Simulation summary

HSE06 ΔSCF on r²SCAN+rVV10 geometries gives an F atom (bonded to 3 In of the surface) of reacted MoF6 (split into F5MoO (with O from the slab, on In) and F (on In)) on bare bixbyite In2O3(111) (coverage 0.56 per nm²) (remark: its lab check passed, but had no case like this; other products may be lower) an E$_{B}$(F 1s) (adsorbate-free surface E$_{vac}$ = 0, calibrated to one experimental line) of 689.53 eV.

HSE06 ΔSCF on r²SCAN+rVV10 geometries predicts that an F atom (bonded to Hf of the surface) of reacted F2 (split into 2 × F (on Hf)) on bare monoclinic HfO2(001) (coverage 0.95 per nm²) (remark: its lab check passed, but had no case like this; the surface is metastable, as it has a lower form; other products may be lower) has an E$_{B}$(F 1s) (adsorbate-free surface E$_{vac}$ = 0, calibrated to one experimental line) of 689.84 eV.

PBEsol ΔSCF on r²SCAN+rVV10 geometries gives a surface F atom (bonded to Al; level with the adsorbate-free surface's top heavy atom; F-Al 1.65 Å; one of 2 alike) beside reacted SiMe3Cl (split into C3H9Si (on F) and Cl (on Al)) on F-covered AlN(0001) (3 F per 4 topmost Al) (coverage 1.00 × 10¹⁴ cm⁻²) (remark: its lab check passed, but had no case like this; the slab has an unscreened polarization field; the slab's own field lowers the top's lines by roughly 0.55 eV against the substrate's; other products may be lower) an E$_{B}$(F 1s) (adsorbate-free surface E$_{vac}$ = 0, calibrated to one experimental line) of 690.03 eV.

r²SCAN ΔSCF on HSE06 geometries gives an added F atom (bonded to 1 Si at 1.92 Å and 1 In at 2.19 Å with an angle of 100°; 1.4 Å into the amorphous SiO2 from the interface) at an O vacancy with added 2 F (charge 0; 1.8 Å into the amorphous SiO2 from the interface) in a stack of bilayer model 2 of a-SiO$_{2}$ on top of a-InGaZnO$_{4}$ (remark: atoms' shifts narrowly missed their lab check; one small model of the interface) a F 1s photoelectron binding energy E$_{b}$ (from the a-InGaZnO$_{4}$ valence-band top, scale anchored to one experimental line) of 682.94 eV.

PBEsol ΔSCF on r²SCAN+rVV10 geometries predicts that an F atom (bonded to Pt of the surface; one of 2 alike) of reacted F2 (split into 2 × F (on Pt)) on bare Pt(111) (coverage 0.94 per nm²) (remark: its lab check passed, but had no case like this; other products may be lower) has an E$_{B}$(F 1s) (E$_{F}$ = 0, calibrated to one experimental line) of 681.44 eV.

HSE06 ΔSCF on r²SCAN+rVV10 geometries predicts that an F atom (bonded to Ti) of intact adsorbed TiF4 on bare α-Al2O3(0001) (coverage 0.73 per nm²) (remark: its lab check passed, but had no case like this; partly dissociated, with a bond stretched by over 18%; less sure, as electrons probably drifted into a level that the hole pulls down) has an E$_{B}$(F 1s) (adsorbate-free surface E$_{vac}$ = 0, calibrated to one experimental line) of 689.50 eV.

PBEsol ΔSCF on r²SCAN+rVV10 geometries gives an F atom (in C2F3O2; bonded to C; one of 3 alike) of the adsorbed product of the step OH* + CF3COOH → O2CCF3* + H2O on OH-terminated β-Ga$_{2}$O$_{3}$(010) with 5.8 terminal and 5.8 bridging hydroxyls per nm² (coverage 0.73 × 10¹⁴ cm⁻²) (remark: its lab check passed, but had no case like this; the product may have lower forms) an E$_{B}$(F 1s) (adsorbate-free surface E$_{vac}$ = 0, calibrated to one experimental line) of 693.27 eV.

r²SCAN ΔSCF on r²SCAN+rVV10 geometries gives an F atom (in CHF2; bonded to C; one of 2 alike) of reacted CF2 (turned into CHF2 (with H from the slab, on C)) on α-cristobalite SiO$_{2}$(101) slab with 4.9 Si-bound CH$_{3}$ per nm² of surface (coverage 0.61 × 10¹⁴ cm⁻²) (remark: its lab check passed, but had no case like this; other products may be lower) an E$_{B}$(F 1s) (adsorbate-free surface E$_{vac}$ = 0, calibrated to one experimental line) of 691.84 eV.

r²SCAN ΔSCF on r²SCAN+rVV10 geometries predicts that a surface F atom (bonded to 3 Zn; 1.2 Å below the adsorbate-free surface's top heavy atom) beside reacted ClF3 (split into ClF2 (on O and Zn) and F (on Zn)) on fluorinated wurtzite ZnO(10$\bar{1}$0) with 11.9 F per nm² (coverage 0.75 × 10¹⁴ cm⁻²) (remark: its lab check passed, but had no case like this; the surface is metastable, as it has a lower form; other products may be lower) has an E$_{B}$(F 1s) (adsorbate-free surface E$_{vac}$ = 0, calibrated to one experimental line) of 691.37 eV.